{"formula": "hydroxylated m-HfO2(-111) (2.3 terminal OH/nm², 2.3 bridging OH/nm²)", "case": "reaction O-H* + Ru(EtCp)2 → O-Ru(EtCp)* + EtCpH (Ru(EtCp)2 = bis(ethylcyclopentadienyl)ruthenium) at a full inhibitor layer of aniline (bound by aniline + OH* → C6H6N* + H2O; 4.6 per nm²), less one molecule per cell,, lateral cell area 1.31 nm², under 10 Pa of gas", "xc": "transition-state theory on ωB97M-V//r2SCAN+rVV10", "remark": "not checked against measurements; from a constrained structure, not a true saddle; the final products' energy is unknown; with estimated vibrations", "log10 of the net rate per site in s⁻¹, ignoring competing reactions (150 °C)": -69.1, "log10 of the net rate per site in s⁻¹, ignoring competing reactions (250 °C)": -56.2, "log10 of the net rate per site in s⁻¹, ignoring competing reactions (350 °C)": -47.3}